Computed values

With LAK with a full core hole on r2SCAN geometries, we obtain for an O atom (neighbours Ga at 1.89 Å (which has 4 O), Ga at 2.04 Å (5 O), Zn at 2.08 Å (4 O), Zn at 2.16 Å (4 O); 3.71 Å from the defect) at an O vacancy (charge +2; the missing O was bonded to 1 Ga and 2 Zn; nearest metals Zn at 2.3 Å, Zn at 3.0 Å, Ga at 3.4 Å, Zn at 3.5 Å and Ga at 3.6 Å) in amorphous InGaZnO₄ (a-InGaZnO₄) (1 eV smearing, energy calibration from the experimental ZnO peak position) (remark: not checked against measurements; a learned potential made the glass; includes a lasting rearrangement of the glass) an O K-edge XAS peak cross-section (1st of 2 peaks) of 1.42 Mb and a σ_peak (O K-edge, 2nd of 2 peaks) of 0.61 Mb.